low-density amorphous InGaZnO4 (5.24 g/cm³), O atom (bonded to 2 In and 1 Zn at 1.97 to 2.06 Å), melt-quench model no. 2, without defects by LAK on r2SCAN geometries (remark: such values missed their lab check; a learned potential made the glass) → ¹⁷O QCC (C_Q) 4.43 MHz